a collision-limit estimate on ωB97M(2)//PBE0-D3(BJ) gives the gas-phase reaction SnCl3I → SnCl3 + I (remark: not checked against measurements) a log10 of an upper bound on the high-pressure rate constant in s⁻¹ at 200 °C of -9.9, a log10 of an upper bound on the high-pressure rate constant in s⁻¹ at 300 °C of -5.2 and a log10 of an upper bound on the high-pressure rate constant in s⁻¹ at 400 °C of -2.0.

a collision-limit estimate on ωB97M(2)//PBE0-D3(BJ) predicts that the gas-phase reaction AuCl(N2) → AuCl + N2 (remark: not checked against measurements) has a log10 of an upper bound on the high-pressure rate constant in s⁻¹ at 200 °C of 5.2, a log10 of an upper bound on the high-pressure rate constant in s⁻¹ at 300 °C of 7.3 and a log10 of an upper bound on the high-pressure rate constant in s⁻¹ at 400 °C of 8.8.

a collision-limit estimate on ωB97M-V//PBE0-D3(BJ) predicts that the gas-phase reaction InCl2I → InCl2 + I (remark: not checked against measurements) has a log10 of an upper bound on the high-pressure rate constant in s⁻¹ at 200 °C of -10.6, a log10 of an upper bound on the high-pressure rate constant in s⁻¹ at 300 °C of -5.8 and a log10 of an upper bound on the high-pressure rate constant in s⁻¹ at 400 °C of -2.5.

a collision-limit estimate on ωB97M(2)//PBE0-D3(BJ) gives the gas-phase reaction BH2(OSiMe3) → BH2 + OSiMe3 (remark: not checked against measurements) a log10 of an upper bound on the high-pressure rate constant in s⁻¹ at 200 °C of -52.1, a log10 of an upper bound on the high-pressure rate constant in s⁻¹ at 300 °C of -39.7 and a log10 of an upper bound on the high-pressure rate constant in s⁻¹ at 400 °C of -31.0.